Within r²SCAN+rVV10, a free-standing (-111) film of 3 cation layers cut from monoclinic (P21/c) ZrO2 (with 4 H2O taken up on each face per 44 Å² cell) (remark: not checked against measurements; some molecules are loosely bound and turn easily; sensitive to the arrangement of H) is found to have a bulk-referenced out-of-plane strain between cation planes 2 and 3 (labeled from the higher-vacuum-level side) of 0.0 %.

Within DFT-r2SCAN, an O atom (bonded to 3 Ga; 3.37 Å from the defect) at an O vacancy (charge +2; the missing O was bonded to 2 Ga and 1 Zn; nearest metals Ga at 2.0 Å, Ga at 2.1 Å, Zn at 2.5 Å, Ga at 3.6 Å and Zn at 3.7 Å) in amorphous gallium zinc oxide with an atomic Ga:Zn ratio of 5:1 (remark: such values missed their lab check; a learned potential made the glass) is found to have a ¹⁷O NMR quadrupolar coupling parameter C_Q of 5.36 MHz and an electric field gradient asymmetry parameter of 0.20.

Within LAK on r²SCAN geometries, an O atom (bonded to 1 In and 3 Zn; 3.30 Å from the defect) at an O vacancy with one H 2.4 Å away (charge -1; as H on metal; the missing O was bonded to 1 In and 2 Zn; the metals nearest to the vacant site are Zn at 1.5 Å, Zn at 1.6 Å, In at 2.4 Å, Zn at 2.8 Å and Zn at 2.9 Å) in a-InGaZnO (In:Ga:Zn = 5:1:6) (remark: such values missed their lab check; a learned potential made the glass; it may ionize in a larger cell; metals trap two of the electrons, and in HSE06 such forms are almost never as stable as charge +1) is found to have a ¹⁷O NMR quadrupolar coupling parameter C_Q of 1.59 MHz.

Within HSE06 ΔSCF, a Ge atom (bonded to 1 O at 1.79 Å and 3 Ge at 2.47 to 2.51 Å; 1.5 Å from the defect's centre; 0.9 Å into the amorphous GeO2 from the interface) at an O vacancy (charge 0; 1.5 Å into the amorphous GeO2 from the interface) in a stack of GeO2 on Ge(001) (remark: atoms' shifts narrowly missed their lab check; one small model of the interface; includes this model's interface dipole) is found to have a ΔBE(Ge 2p) vs. the interior mean of defect-free Ge of 0.80 eV.

Within optB86b-vdW on r²SCAN geometries, Bi replacing Ti (BiTi) in Al3Ti [I4/mmm, no. 139] (rich limits from the elemental reference phases or the onset of spontaneous vacancy formation, neglecting secondary compound phases) (remark: not checked against measurements) is found to have a Bi impurity formation energy in the Ti-rich limit, referenced to bulk Bi of 3.87 eV and a Bi impurity formation energy in the Al-rich limit, referenced to bulk Bi of 2.26 eV.

An In atom (with a share of the trapped electrons; neighbours O at 2.11, 2.12, 2.25 and 2.26 Å; nearest metal Ga at 2.67 Å; 3.15 Å from the defect) at interstitial H (charge -1; as a hydroxyl; nearest metals Ga at 2.3 Å, Ga at 2.5 Å, In at 2.5 Å, In at 3.2 Å and In at 3.2 Å) in amorphous indium gallium oxide with an atomic In:Ga ratio of 1:1 was studied in LAK on r²SCAN geometries (remark: such values missed their lab check, which had only other elements; a learned potential made the glass; metals trap two of the electrons, and in HSE06 such forms are almost never as stable as charge +1; includes a lasting rearrangement of the glass), where its nuclear quadrupole interaction constant C_Q(¹¹⁵In) equals 339 MHz and its electric field gradient asymmetry parameter equals 0.33.

Within HSE06 on r²SCAN geometries, an O atom (bonded to 1 In and 2 Ga; 3.32 Å from the defect) at interstitial H (charge -1; as a hydroxyl; nearest metals Ga at 2.2 Å, Ga at 2.7 Å, Ga at 2.7 Å, Ga at 2.8 Å and In at 3.0 Å) in a-InGaZnO (In:Ga:Zn = 1:4:1) (remark: such values missed their lab check; a learned potential made the glass; metals trap two of the electrons, and in HSE06 such forms are almost never as stable as charge +1; includes a lasting rearrangement of the glass) is found to have a ¹⁷O NMR quadrupolar coupling parameter C_Q of 5.16 MHz.

the conversion of [Pt(OH)4(H2O)2] to [Pt(C3H4N2)(OH)4(H2O)] in water with uptake of C3H4N2 and release of H2O (ligand, in any protonation state: imidazole) was studied in ωB97M-V/C-PCM//B3LYP-D4 with no outer waters (remark: not checked against measurements, and ωB97M-V/SMD's mean absolute error on binding constants is 9.3 log units), where its log_10 K (25 °C) equals 12.4.

The reaction Al(acac)* + F* + Sn(acac)2(g) → Al(acac)2* + SnF(acac)(g) at a top Al atom (originally bonded to 3 F and 3 O) on fluorine-passivated α-Al2O3(0001) with 10.2 fluorine atoms per nm² (rebuilt surface structure, A_cell = 1.37 nm²) was studied in rev-vdW-DF2//r²SCAN+rVV10 (remark: not checked against measurements; crowded by its periodic images; the surface has many rebuilt forms, and lower ones may exist), where its ligand-uptake reaction energy equals -0.59 eV.

Within ωB97M-V/C-PCM//B3LYP-D4, aqueous Si–N hydrolysis of the Si(NH2)2(OH)-NHSiH3 cluster model of SiN_x with water as the attacking species (associative mechanism in pure water, 4 extra explicit H2O, alternative to the lowest-energy path found) (remark: this method missed its lab check; ωB97M-V's Si-N barriers are far below those from measured etch rates) is found to have a free energy of activation ΔG_act (25 °C, max. rise from reactants or any prior minimum) of 69.1 kJ mol⁻¹.

an interstitial O defect in the near-interface region of an Al2O3/4H-SiC(0001) stack (5.2 Å past interface 2 into amorphous Al2O3 on the 4H-SiC(000-1) C face, bonds to 2 Al when charged 0, to 3 Al when charged -2) was studied in DFT-r2SCAN (remark: one site in one model; one charge is only metastable; its depth differs with its charge; the same calculation in HSE06 missed its lab check), where its (-1/-2) charge transition level above the VBM of 4H-SiC equals -0.67 eV.

Within r²SCAN+rVV10, SiH3(NiPr2) on bare C-type (bixbyite) In2O3(111) (coverage 0.56 × 10¹⁴ cm⁻², molecular state) (remark: at best metastable, as a reacted form is lower in r2SCAN+rVV10) is found to have a length of the shortest adsorbate-to-surface H-In bond of 1.88 angstrom, a length of the shortest adsorbate-to-surface Si-O bond of 1.72 angstrom, a largest adsorption-induced change in Si-H bond length of 0.258 angstrom, a largest adsorption-induced change in Si-N bond length of 0.090 angstrom and a largest adsorption-induced change in C-N bond length of 0.044 angstrom.

Within r²SCAN+rVV10, a 2-atom cobalt cluster adsorbed on the α-cristobalite SiO2(101) surface bearing 2.4 trimethylsiloxy and 2.4 OH groups per nm² (remark: this method missed its lab check; reactions weren't searched for, so a lower one may exist) is found to have a ΔE (surface-bond-breaking vs lowest-energy intact configuration) of -0.63 eV.

the surface reaction WO2Cl2* → WOCl2* + O* on silicon-terminated tetragonal WSi2(112) precovered with 4.0 N(CH3)2/nm² (surface cell area 1.24 nm²) was studied in harmonic transition-state theory on RPBE//rev-vdW-DF2 (remark: the surface itself rearranges; the layer rearranges into a higher form than its reference, and a lower one may exist; may be too fast, as any rise to the separated fragments isn't counted; the reactant is unbound in this method, so this means little), where its log₁₀ of the forward rate constant kf (s⁻¹) at 200 °C equals 3.9, its log₁₀ of the forward rate constant kf (s⁻¹) at 300 °C equals 5.5 and its log₁₀ of the forward rate constant kf (s⁻¹) at 400 °C equals 6.6.

An O atom (bonded to 1 In and 3 Zn; 3.04 Å from the defect) at an O vacancy (charge +2; the missing O was bonded to 2 In and 2 Zn; nearest metals In at 2.4 Å, In at 2.5 Å, Zn at 2.6 Å, Zn at 2.6 Å and Zn at 3.4 Å) in amorphous indium zinc oxide with an atomic In:Zn ratio of 1:5 was studied in LAK on r²SCAN geometries (remark: such values missed their lab check; a learned potential made the glass), where its ¹⁷O NMR quadrupolar coupling parameter C_Q equals 1.68 MHz.

Within r²SCAN+rVV10 on rev-vdW-DF2 geometries, an ordered monolayer of the alkene C13H24 (Si-H* + R-CH=CH2 → Si-CH2CH2R*, R = undec-10-enyl) on Si(111), with one H on each top Si atom (3.91 molecules per nm², 2 per cell) (remark: not checked against measurements) is found to have a reaction energy per molecule relative to the uncoated surface and gas-phase molecules (negative = favorable) of -2.33 eV.

Within DFT-r2SCAN, decohesion at a (111) layer of tin atoms substituting for copper in Cu [Fm-3m, no. 225] (18.09 Sn atoms/nm² (1 per primitive in-plane cell), charge-neutral supercell, cleaved between atomic layers 2.06 Å apart) is found to have a traction at a rigid opening displacement of 0.25 Å of 6.20 GPa, a traction at a rigid opening displacement of 0.45 Å of 7.34 GPa, a traction at a rigid opening displacement of 0.49 Å of 7.30 GPa, a traction at a rigid opening displacement of 0.65 Å of 7.12 GPa, a traction at a rigid opening displacement of 0.9 Å of 6.36 GPa and a traction at a rigid opening displacement of 1.4 Å of 4.38 GPa.

The reaction O-H* + Ti(OiPr)4 → O-Ti(OiPr)3* + iPrOH (first ligand exchange) on hydroxylated wurtzite ZnO(0001), OH_br density = 5.6 nm⁻² (br = bridging) (1.08 nm² surface cell) was studied in r²SCAN+rVV10 (remark: not checked against measurements; the polar slab has an unscreened field), where its binding energy before reaction (negative if bound) equals -2.74 eV, its reaction energy ΔE, separated reactants → separated products equals -1.78 eV, its energy of reaction from isolated reactants to adsorbed products, before any product desorbs equals -2.10 eV and its energy cost of desorbing the gaseous product from the surface equals 0.32 eV.

Within detailed balance with unit sticking on rev-vdW-DF2, SiCl4 adsorbed on Rh(100) (remark: this method missed its lab check on binding energies) is found to have a lg(k_des/s⁻¹) at T = 200 °C of 9.7, a lg(k_des/s⁻¹) at T = 300 °C of 10.6 and a lg(k_des/s⁻¹) at T = 400 °C of 11.3.

Within TASK, O interstitial near the amorphous HfO2/amorphous SiO2 interface (z = 6.0 Å into a-HfO2 (z = 0 at interface 1), nearest bonded atoms 2 O at q = +2 and 3 Hf at q = -2) (remark: one site in one model; a metastable level in HSE06; includes a wider rearrangement of the stack; the defect moves or rebonds away from this site; not converged with the cell's size; its depth differs with its charge; the same calculation in HSE06 missed its lab check) is found to have a defect level (+1/-2) above EV of a-HfO2 of 0.76 eV, a defect level (0/-1) above EV of a-HfO2 of 1.01 eV and a defect level (-1/-2) above EV of a-HfO2 of 0.50 eV.

An S atom (in SH; bonded to H, and to 2 Ti of the surface) of the adsorbed product of the step H2S → SH* + H* (H2S dissociates at a bond to H) on bare, unpassivated (100) TiN (coverage 0.86 × 10¹⁴ cm⁻²) was studied in PBEsol ΔSCF on r²SCAN+rVV10 geometries (remark: not checked against measurements; the product may have lower forms), where its work-function-corrected S 2p3/2 binding energy shift vs. S with 2 bonded H neighbours in H2S vapour (Φ of the adsorbate-free surface added) equals -5.49 eV.

Randomly distributed Nb_W substitutional defects in W [Im-3m, no. 229] (12.0 defects per 100 lattice sites) was studied in r²SCAN on PBEsol geometries, where its density of states at the Fermi level equals 0.34 states/(eV atom).

Within HSE06-D3(BJ)//r²SCAN+rVV10 with a ωB97M-V cluster correction, the etch step (*N)2SiF2 + Cl(g) → (*N)SiClF2 + *N• (Cl• breaking the Si-N back bond, from the Si side; once the site has reacted with 1 HF; the site also has a dative bond to *NH2) on Si3N4(0001) (beta phase) with surface concentrations of 6.0 × 10¹⁴ F/cm² and 6.0 × 10¹⁴ NH/cm² (1.50 nm² surface cell) (remark: r2SCAN+rVV10 missed its lab check on barriers; any barrier to the etchant's arrival is left out; semilocal DFT tends to lower or remove radicals' barriers; the gas has taken charge in one state, which semilocal DFT tends to put too low; the saddle covers only a later part of the step; the saddle may be that of another motion) is found to have an E(TS) − E(adsorbed state) of 0.08 eV and an overall activation energy, taken as the largest climb from any state to a later one of 0.12 eV.

Rh replacing In (RhIn) in AlIn3As4 [P-43m, no. 215] (alloy with an ordered atomic arrangement) was studied in r²SCAN+rVV10 (remark: the spin is unsure), where its number of unpaired electrons in the +2 charge state equals 0.0, its number of unpaired electrons in the +1 charge state equals 1 and its Rh site-projected magnetic moment inside the PAW augmentation sphere, defect charge +1 equals 0.43 μB.

Within r²SCAN on HSE06 geometries, Ir at an interstitial site (Ir_i) in baddeleyite-type HfO2 (charge 0, spin 1/2, about C1 symmetry, nucleus: O with 4 Hf at 2.06 to 2.38 Å, 2.54 Å from the atom with the most spin) (remark: this charge is never the stable one; in a test radical the isotropic part was over 25% off the all-electron value) is found to have a Fermi contact hyperfine coupling a_iso of ¹⁷O of -8.53 MHz and a ¹⁷O anisotropic HFCC A_aniso (A∥ = A_iso + 2A_aniso) of -2.33 MHz.

Within one-shot HSE06 on r²SCAN+rVV10 orbitals and geometries, an isolated slab with 6 metal-atom layers built from bulk antipolar Pbca Hf0.5Zr0.5O2 in the (100) orientation (indexing basis (a, b, c) = (10.0, 5.2, 5.1) Å, interleaved Hf and Zr planes, ε∥ = +3% (biaxial), both faces bare) (remark: not checked against measurements; it may have no barrier to the lower form; only metastable) is found to have a surface energy per unit area (mean of both faces, relative to the equally strained crystal) of 1.65 J/m^2 and an energy above the unstrained bulk P21/c phase of 620.1 meV per cation.

Within a mean-field microkinetic model on rev-vdW-DF2 (worse than guessing on published processes), thermal atomic layer deposition of iridium on the Ir(111) surface from Ir(Me-amd)(CO)2 and CH3CH2OH (doses: 10 Pa for 2 s then 100 Pa for 10 s, with 5 s purges, Me-amd: N,N'-dimethylacetamidinate) (remark: this model missed its lab check; the model has no sink for the precursor's carbon, so any that stays limits growth; no growth of Ir, with solid C favoured; that may be false, as this functional puts deposition too far uphill) is found to have a net Ir GPC at 100 °C of 0.019 atoms/nm².

Within DFT-r2SCAN, an O atom (bonded to 4 In; 3.41 Å from the defect) at an O vacancy (charge +2; the missing O was bonded to 4 In; nearest metals In at 2.1 Å, In at 2.2 Å, In at 2.5 Å, In at 2.7 Å and In at 3.0 Å) in a-InGaZnO (In:Ga:Zn = 10:1:1) (remark: such values missed their lab check; a learned potential made the glass; includes a lasting rearrangement of the glass) is found to have a ¹⁷O NMR quadrupolar coupling parameter C_Q of 2.73 MHz and an electric field gradient asymmetry parameter of 0.56.

Within LAK + Landauer transport, Si at the Σ5 (210)[001] symmetric tilt grain boundary in fcc Al (substituting for Al, 1.12 solute atoms per nm²) (remark: the same calculation in r2SCAN missed its lab check on pure metals' clean boundaries; may not be converged) is found to have an additional specific resistance due to the solute of 0.001 fΩ m², a resistance-area product of 0.450 fΩ m², a 1 − T̄ (T̄ = mean electron transmission probability) of 38.4 % and a Landauer G/A of 0.8526 ×10¹⁵ S/m².

Within RPBE//rev-vdW-DF2, scission of surface-bound CHCN into surface-bound CH and CN on the Hf/N termination of HfN(100) (remark: the barrier may be too low, as DFT didn't follow the whole path) is found to have an activation energy (Ea) relative to the adsorbed reactant state of 2.59 eV.

Within r²SCAN with half a core hole, an O atom (neighbours Ga at 1.81 Å (which has 4 O), Ga at 1.90 Å (5 O), In at 2.08 Å (5 O)) in amorphous indium gallium oxide with an atomic In:Ga ratio of 1:2 (pristine, quenched model 8, 1 eV broadening, energies calibrated against the measured ZnO peak) (remark: not checked against measurements; a learned potential made the glass) is found to have an oxygen K-edge photoabsorption cross section at peak 1 of 3 of 0.99 Mb, a σ_peak (O K-edge, 2nd of 3 peaks) of 1.00 Mb and an O K-edge XANES peak cross-section (peak 3 of 3) of 0.86 Mb.

H2 adsorbed on Al-terminated γ-TiAl(110) precovered with 10.2 CH3 per nm² (surface cell area 1.37 nm²) was studied in optB88-vdW//rev-vdW-DF2 (remark: the same calculation in rev-vdW-DF2 missed its lab check on clean surfaces; the surface itself rearranges; the layer rearranges into a lower form than its reference; the layer has a lower arrangement that the search missed; may include a further rebuilding of the surface), where its adsorption energy E_ads (negative = bound) equals -0.12 eV and its shift in adsorption energy vs. the clean surface (positive if weaker) equals -0.07 eV.